rev-vdW-DF2 run on rhombohedral Si₂CSn (space group R3m, #160), at 8 GPa finished: a-axis length = 3.018 Å, lattice parameter c = 23.55 Å, mass density = 5.011 g/cm^3, ⟨dNN⟩ = 2.066 Å, shortest Si nearest-neighbour distance = 1.848 Å, distance from Si to its farthest first-shell neighbor = 1.894 Å
DFT-PBEsol run on tetragonal ordered CsPbCl₁.₅Br₁.₅ (space group P4̄m2, #115) finished: a-axis length = 5.748 Å, lattice parameter c = 11.52 Å, mass density = 4.478 g/cm^3, ⟨dNN⟩ = 3.087 Å, shortest Cl nearest-neighbour distance = 2.793 Å, distance from Cl to its farthest first-shell neighbor = 2.875 Å
DFT-PBEsol run on Cr3O4 (space group Fd-3m), at 8 GPa finished: a-axis length = 8.199 Å, mass density = 5.302 g/cm^3, ⟨dNN⟩ = 1.943 Å, first-shell ⟨d⟩ at the Cr site = 1.955 Å
DFT-r2SCAN run on monoclinic Mo₇Ti (space group C2/m, #12) finished: a-axis length = 5.458 Å, lattice constant b = 8.931 Å, lattice parameter c = 5.446 Å, mass density = 9.543 g/cm^3, ⟨dNN⟩ = 2.712 Å, cell angle beta (conventional cell) = 109.4 °
DFT-PBEsol run on orthorhombic Ni₂Pd (space group Immm, #71), +2% biaxial strain in the (010) plane finished: a-axis length = 2.657 Å, lattice constant b = 3.421 Å, lattice parameter c = 7.932 Å, mass density = 10.31 g/cm^3, ⟨dNN⟩ = 2.505 Å, shortest Pd nearest-neighbour distance = 2.572 Å
DFT-r2SCAN run on orthorhombic ordered Sn₀.₂₅Ge₀.₁₂₅Si₀.₆₂₅ (space group Cmm2, #35) finished: a-axis length = 8.088 Å, lattice constant b = 8.110 Å, lattice parameter c = 5.782 Å, mass density = 3.944 g/cm^3, ⟨dNN⟩ = 2.445 Å
DFT-PBE run on hexagonal AlW₂N (space group P6₃/mmc, #194) finished: a-axis length = 2.836 Å, lattice parameter c = 14.89 Å, mass density = 13.09 g/cm^3, ⟨dNN⟩ = 2.341 Å, shortest Al nearest-neighbour distance = 2.799 Å, distance from Al to its farthest first-shell neighbor = 2.836 Å
DFT-PBE run on orthorhombic FeEr₃Ge₃ (space group Cmcm, #63) finished: a-axis length = 4.077 Å, lattice constant b = 10.40 Å, lattice parameter c = 13.44 Å
DFT-PBE run on HfZrO4 (space group P-4m2), at 3 GPa finished: a-axis length = 3.590 Å, lattice parameter c = 5.208 Å, mass density = 8.253 g/cm^3, ⟨dNN⟩ = 2.071 Å, mean distance d_avg of the 4 nearest atoms from the Zr site = 2.076 Å
DFT-r2SCAN run on monoclinic InAg (space group Pm, #6), -1.6% biaxial strain in the (001) plane finished: a-axis length = 5.387 Å, lattice constant b = 4.621 Å, lattice parameter c = 8.541 Å, mass density = 8.923 g/cm^3, ⟨dNN⟩ = 2.862 Å, shortest In nearest-neighbour distance = 2.846 Å
PBE+U run on Sc3Fe2O7 (space group Cm) finished: a-axis length = 5.798 Å, lattice constant b = 17.05 Å, lattice parameter c = 5.774 Å, cell angle beta (conventional cell) = 90.60 °
DFT-PBE run on tetragonal ordered Zr₀.₅Ti₀.₅N (space group P4/mmm, #123), -1.5% uniaxial strain along [001] finished: a-axis length = 3.160 Å, lattice parameter c = 4.372 Å, mass density = 6.355 g/cm^3, ⟨dNN⟩ = 2.186 Å, shortest Ti nearest-neighbour distance = 2.186 Å, distance from Ti to its farthest first-shell neighbor = 2.235 Å